| Compound | Space group | Case | Functional | Remark | Result |
|---|---|---|---|---|---|
| monoclinic HfO2 | P21/c | vacancy of Hf, net spin 1 μB at charge -3 and 0 μB at charge -4 | HISS | one charge is never the lowest (negative U); such values missed their lab check | vertical emission energy if radiative (electron capture at charge -3) 2.31 eV; vertical photoionization energy (electron release from charge -4) 5.64 eV |
| dissociation of adsorbed CHNH₂ into adsorbed CHNH and H on Pt(111) | - | - | harmonic transition-state theory on RPBE//rev-vdW-DF2 | - | log10 of the forward rate constant in s⁻¹ (200 °C) 4.5; log10 of the forward rate constant in s⁻¹ (300 °C) 6.1; log10 of the forward rate constant in s⁻¹ (400 °C) 7.2; log10 of the backward rate constant in s⁻¹ (300 °C, per site at unit coverages) 5.2 |
| methylated a-SiO₂ slab modeling SiOCH, bearing 2.8 Si-CH₃ groups and 1.4 OH groups per nm² | - | reaction O-H* + Mo(PhEt)2 → O-Mo(PhEt)(PhEt·H)* (Mo(PhEt)2 = bis(ethylbenzene)molybdenum), in-plane cell area 1.45 nm² | rev-vdW-DF2//r²SCAN+rVV10 | not checked against measurements; one patch of a glass that a learned potential made; the slab may have a lower form | reaction energy (from the separated reactants to the adsorbed products) -0.47 eV |
| clean C54-TiSi₂(001) | - | reaction Hf(OiPr)4 → C12H27HfO4* + H* (by C-H scission; Hf(OiPr)4 = tetraisopropoxohafnium), 1.57 nm² supercell, gas pressure 10 Pa | transition-state theory on optB88-vdW//r²SCAN+rVV10 | r2SCAN+rVV10 missed its lab check on sticking probabilities; assumes that the H is carried off; includes a rearrangement of the surface; the slab has a lower form; with estimated vibrations | log10 of the net rate per site in s⁻¹, ignoring competing reactions (150 °C) 0.7; log10 of the net rate per site in s⁻¹, ignoring competing reactions (250 °C) 2.8; log10 of the net rate per site in s⁻¹, ignoring competing reactions (350 °C) 3.8; log10 of the net rate per site in s⁻¹, ignoring competing reactions (450 °C) 4.0 |
| gaseous SiMeBr3⁻ | - | doublet, anion of: tribromo(methyl)silane | ωB97X-D3(BJ) | - | Si-C distance 1.884 Å; shortest Si-Br distance (center to ligand) 2.293 Å; longest Si-Br distance (center to ligand) 2.456 Å; smallest Br-Si-Br angle 101 degrees; largest Br-Si-Br angle 152 degrees; smallest Br-Si-C angle 96 degrees |
| La2 Sn1 Zn5 | Cmcm, no. 63 | geometry optimized at the r²SCAN level, axis convention a < c < b | HSE06 + Boltzmann transport with a constant mean free path | not checked against measurements | transverse orbital magnetoresistance Δρ/ρ (averaged over three axes, with field times mean free path at 100 T nm) 3.0 %; transverse orbital magnetoresistance Δρ/ρ (averaged over three axes, with field times mean free path at 1000 T nm) 73 %; longitudinal orbital magnetoresistance Δρ/ρ (averaged over three axes, with field times mean free path at 100 T nm) 1.6 %; longitudinal orbital magnetoresistance Δρ/ρ (averaged over three axes, with field times mean free path at 1000 T nm) 30 % |
| Al3 Zr4 | P6/mmm, no. 191 | Zr-rich by 0.2 at.% | RPBE + transition-state theory with r²SCAN vibrations | the same calculation in r2SCAN missed its lab check on diffusion in compounds; leaves out a mechanism that could be faster; a lower path may exist | Arrhenius activation energy at 300 °C of the net-transport (not tracer) diffusivity of whole formula units (along c) 5.78 eV; log10 of the net-transport (not tracer) diffusivity of whole formula units in cm²/s at 100 °C (along c) -73.7; log10 of the net-transport (not tracer) diffusivity of whole formula units in cm²/s at 300 °C (along c) -46.5; log10 of the net-transport (not tracer) diffusivity of whole formula units in cm²/s at 400 °C (along c) -38.9 |
| aqueous reaction Si(NH₂)₂F-NHSiH₃ + HF₂⁻ (Si–N scission, SiN_x cluster model) | - | 6 additional explicit H₂O, etchant at 1 mol L⁻¹, alternative pathway (associative) rather than the lowest found | PBE0-D3(BJ)/SMD//B3LYP-D4 | this method missed its lab check; ωB97M-V's Si-N barriers are far below those from measured etch rates | Gibbs energy barrier at 25 °C (largest rise from the reactants or any minimum reached first) 60.3 kJ/mol |
| amorphous In-Ga oxide (In:Ga = 3:1) | - | O atom (bonded to 2 In and 1 Ga; 2.80 Å from the defect) at an O vacancy holding two H (charge 0; as two H on metals; the missing O was bonded to 1 In and 2 Ga; nearest metals Ga at 1.8 Å, In at 2.2 Å, Ga at 2.5 Å, Ga at 2.9 Å and Ga at 3.5 Å) | r2SCAN | not checked against measurements; a learned potential made the glass; with the core hole its sign may differ | initial-state O 1s binding-energy shift (relative to its element's mean in the defect-free film) 0.05 eV; initial-state O 1s binding-energy shift (relative to the same atom without the defect) 0.29 eV |
| interstitial Ru in OSG (SiCOH) (a quarter of bridging linkages CH₂) | - | net charge +1, Fermi energy at midgap, cell average over ground-state sites | r²SCAN+rVV10 on r²SCAN geometries | not checked against measurements; the glass is a bond-switching model | solution energy (against bulk Ru) 5.07 eV; solution energy (against a free Ru atom) -1.60 eV |
| transition state in the aqueous cleavage of the Al-O bond of [Al(OH)3-OSi(OH)3]⁻ (a cluster model of a silicate of Al) by water | - | 3 further explicit waters, in pure water, hydrolysis; at this point: Al-O breaks and 2 H transfers | ωB97M-V/SMD//B3LYP-D4 | - | Al-O Wiberg bond order (bond to the leaving group) 0.33; intrinsic atomic orbital charge on the central Al 1.46 e; intrinsic atomic orbital charge on the leaving O -0.95 e |
| Σ3 (445̄)/(2̄2̄7)[11̄0] asymmetric tilt GB in NiAl with the CsCl structure | - | - | r2SCAN | - | shortest Al-Al distance 2.60 Å; shortest Al-Ni distance 2.33 Å; shortest Ni-Ni distance 2.42 Å |
| CH2C(CH2)CO adsorbed on Ru(10-11) | - | - | r²SCAN+rVV10//rev-vdW-DF2 | the same calculation in rev-vdW-DF2 missed its lab check | formation energy (against CH4(g), H2O(g) and H2(g)) 3.29 eV |
| amorphous multicomponent oxide with In, Ga and Zn cations in a mole ratio of 3:1:2 | - | In atom (neighbours O at 2.05, 2.12, 2.18, 2.23, 2.27 and 2.35 Å; nearest metal Zn at 3.07 Å), quenched structure 6, no defects | HSE06 ΔSCF on r²SCAN geometries | not checked against measurements; a learned potential made the glass | core-level In 3d binding-energy shift (relative to its element's mean in the defect-free film) -0.10 eV |
| bare Si(100) p(2×2) surface with tilted dimers | - | surface Si atom (bonded to 4 Si, and to Ti of the adsorbate; 1.6 Å below the adsorbate-free surface's top heavy atom) beside reacted TiI4 (split into I3Ti (on Si) and I (on Si)), adsorption density 0.85 nm⁻² | HSE06 ΔSCF on r²SCAN+rVV10 geometries | its lab check passed, but had no case like this; other products may be lower | core-level Si 2p3/2 binding energy (from the vacuum level of the adsorbate-free surface, calibrated to one measured line) 104.28 eV; core-level Si 2p3/2 binding-energy shift (relative to the substrate's own line) -0.01 eV |
| an adatom of Au on free-standing monolayer GaSe | - | - | HSE06 | - | most stable charge with Fermi level in mid gap 0.00 e; highest stable charge 1 e; lowest stable charge -1 e |
| zinc blende cadmium telluride | - | H interstitial (Hᵢ), charge -1, C2v symmetry, local vibrational mode: the 3rd highest of 3, a bend or wag of H across its bonds to Cd and Cd | r2SCAN | - | isotope shift of the harmonic wavenumber (D in place of the defect's H) -162.5 cm-1; harmonic H/D wavenumber ratio (D in place of the defect's H) 1.408 |
| EtSH/TiN(100) (clean surface) | - | molecular adsorption, coverage 0.86 nm⁻² | r²SCAN+rVV10 | - | shortest bond from adsorbate S to surface Ti 2.68 Å |
| amorphous multicomponent oxide with In, Ga and Zn cations in a mole ratio of 4:2:3 | - | Ga atom (bonded to 5 O at 1.83 to 2.01 Å), quenched structure 5, no defects | HSE06 on r²SCAN geometries | such values missed their lab check; a learned potential made the glass | quadrupole coupling C_Q of ⁷¹Ga 9.5 MHz |
| gas-phase reaction MoOF4 + SiH4 → Mo(O)HF3 + SiH3F | - | - | r²SCAN-D4//PBE0-D3(BJ) | not checked against measurements | activation enthalpy at 298 K (one step, from separated reactants) 86.7 kJ/mol |
| W (110), bare | - | reaction [C6H13S]* + Mo(CO)6 → [C6H13S]Mo(CO)5* + CO at a full inhibitor layer of hexanethiol (bound by HexSH → C6H13S* + ½ H2; 6.1 per nm²), in-plane cell area 1.48 nm² | rev-vdW-DF2//r²SCAN+rVV10 | not checked against measurements; other bonds change too; the separated products may be too high | reaction energy (from the separated reactants to the separated products) 1.71 eV |
| MoF₆* → MoF₅* + F* on Si-terminated tetragonal MoSi₂(112) with 9.7 F/nm² preadsorbed | - | slab cell with a surface area of 1.24 nm² | r²SCAN+rVV10//rev-vdW-DF2 | the same calculation in rev-vdW-DF2 missed its lab check on clean surfaces' barriers; the surface itself rearranges; the layer rearranges into a higher form than its reference, and a lower one may exist; an adsorbed state may be short-lived; the barrier may be too high, as the path starts above the reactants' lowest state; may include a further rebuilding of the surface | activation barrier from the adsorbed reactant 0.29 eV |
| AlCl adsorbed on Al/Co-terminated CoAl(110) | - | - | r²SCAN+rVV10//rev-vdW-DF2 | the same calculation in rev-vdW-DF2 missed its lab check; the slab's lower magnetic state isn't used | adsorption energy (negative if bound) -3.54 eV; formation energy (against Al(s), HCl(g) and H2(g)) -2.77 eV |
| aqueous Si-Sn scission with OH⁻ as the etching species (Si(OH)₃-SnH₃ cluster for SiGeSn) | - | associative attack at 1 molar etchant, with 3 more water molecules included explicitly | ωB97M-V/SMD//B3LYP-D4 | this method missed its lab check | Gibbs energy of the product complex relative to the separated reactants (25 °C) -103.8 kJ/mol |